Computed values

* Cr3Si-type Ti₃Pt, Cd substitutional on Ti (Cd_Ti), 4.17% Cd substitution: r2SCAN cell length a 5.033 Å, ⟨d_NN⟩ (dopant site, 14-fold coordination) 2.959 Å, atomic volume change ΔΩ/Ω_0 0.647 %
* cubic Hf3N4 [I-43d], Cl substituting for N, 1 in 16: r2SCAN cell length a 6.867 Å
* 2H-ScCuO2 [P63/mmc]: r2SCAN cell length a 3.225 Å, c-axis length 11.39 Å; vs measured: a = 3.223, c = 11.413 Å (delafossite, 2H)
* Mn4Ir7Ge6 [Im-3m], Re substituting for Mn, 1 in 8: r2SCAN (remark: not the ground state) cell length a 8.036 Å, ⟨d_NN⟩ (dopant site, 12-fold coordination) 2.851 Å, atomic volume change ΔΩ/Ω_0 -0.038 %
* WMo3S2Te6 [Pm], Nb substituting for Mo (site 3 of 3), 1 in 6: r2SCAN+D3(BJ) cell length a 6.225 Å, unit-cell parameter b 3.417 Å, c-axis length 13.51 Å, ⟨d_NN⟩ (dopant site, 8-fold coordination) 2.738 Å, atomic volume change ΔΩ/Ω_0 0.480 %
* GeGa2O4 [Ama2], Cd substituting for Ga, 1 in 12: HSE06 cell length a 8.353 Å, unit-cell parameter b 9.903 Å, c-axis length 5.117 Å, ⟨d_NN⟩ (dopant site, 4-fold coordination) 2.168 Å, atomic volume change ΔΩ/Ω_0 1.081 %
* orthorhombic BeSiN2 [Pna21]: r2SCAN cell length a 4.973 Å, unit-cell parameter b 5.746 Å, c-axis length 4.676 Å; vs measured: a = 2.869, c = 4.668 Å (mean value; basic cell, superstructure ignored, on the paper's own axes)
* ordered In₀.₃₇₅Ga₀.₂₅Al₀.₃₇₅N [Cmm2], Pb substitutional on Ga (Pb_Ga) (site 2 of 2), sublattice concentration 1/4: r2SCAN cell length a 6.618 Å, unit-cell parameter b 6.630 Å, c-axis length 9.398 Å, ⟨d_NN⟩ (dopant site, 4-fold coordination) 2.227 Å, atomic volume change ΔΩ/Ω_0 3.496 %